Task: estimate the r²SCAN result for MnFeGa (P6_3/mmc, #194) (remark: metallic, and in good metals electrons carry most of the heat).
Answer: B/G ratio 1.84, compressional wave velocity 5.81 km/s, transverse speed of sound 3.26 km/s, mean sound speed 3.63 km/s, Debye temperature θD 456 K and minimum lattice thermal conductivity 1.2 W/(m K)

Q: What does r²SCAN+rVV10 give for CrTeI (P3m1, #156)?
A: The m(Cr) is 3.20 μB, the m(Te) is -0.23 μB and the m(I) is -0.05 μB.

Q: What does r²SCAN+rVV10 give for CuRhF5 (C2/c)?
A: The first-neighbor distance r(Cu–F) is 1.91 Å and the first-neighbor distance r(Rh–F) is 1.97 Å.

Task: estimate the r²SCAN+rVV10 result for C4H8BF4LiO (P21/c).
Answer: E_f -1.18 eV atom⁻¹

Q: What does r²SCAN give for Cu3TeS2 (C2/m, #12)?
A: The average atomic basin volume of copper from Bader analysis is 13.6 Å3, the average atomic basin volume of tellurium from Bader analysis is 28.9 Å3 and the average atomic basin volume of sulfur from Bader analysis is 22.5 Å3.

Task: estimate the r²SCAN result for Rb2LiSbF6 (Fm-3m, #225).
Answer: energy above hull (E_hull) 100 meV atom⁻¹, crystal binding energy relative to isolated atoms 3.89 eV atom⁻¹, density ρ 4.36 g/cm^3 and energy of formation including the spin-orbit interaction -2.792 eV atom⁻¹

Q: What does r²SCAN give for La3Fe4Al2 (C2/m, #12)?
A: The Drude plasma energy ħΩ_p is 1.65 eV, the Fermi velocity vF (rms) is 1.88 ×10⁵ m/s, the ρ0 × λ is 36.3 ×10⁻¹⁶ Ω m², the minimum plasma frequency is 1.29 eV, the Drude plasma energy (maximum over directions) is 1.90 eV and the product of resistivity and electron mean free path along the most favourable axis is 28.0 ×10⁻¹⁶ Ω m².

Task: estimate the r²SCAN result for La2Ir2Ga3 (C2/m, #12).
Answer: mean atomic volume 20.7 Å3/atom

Q: What does r²SCAN give for FeCoPt6 (P4/mmm, #123)?
A: The size of the spin moment per iron atom with spin-orbit interaction included is 3.55 μB and the size of the spin moment per cobalt atom with spin-orbit interaction included is 2.34 μB.

Q: What does r²SCAN+rVV10 give for K5EuTaP4 (Cc)?
A: The K 3p orbital occupancy per atom is 6.0, the potassium 3p band centre (filled states only, valence band top at zero) is -15.34 eV, the Eu 5d orbital occupancy per atom is 1.4, the Eu 4f orbital occupancy per atom is 6.9, the europium 4f band centre (filled states only, valence band top at zero) is -0.07 eV and the Ta 5d orbital occupancy per atom is 3.8.

Task: estimate the r²SCAN result for Na3CrNp2N6 (C2/m).
Answer: m*_DOS (electrons) 3.1 m_0, effective conduction band density of states (300 K) 1.4e+20 per cm³, energy distance to the next-lowest conduction band with the same spin orientation 0.00 eV, energy separation to the opposite-spin conduction band minimum 0.57 eV, mh* 1.3 m_0 and hole density-of-states effective mass 1.9 m_0

Q: What does r²SCAN give for Hf2GaGe (P21/m)?
A: The Hf 5d PDOS at EF (states/eV/Hf atom) is 0.60, the Ga 4s PDOS at EF (states/eV/Ga atom) is 0.005, the Ga 4p PDOS at EF (states/eV/Ga atom) is 0.086, the Ge 4s PDOS at EF (states/eV/Ge atom) is 0.005 and the Ge 4p PDOS at EF (states/eV/Ge atom) is 0.062.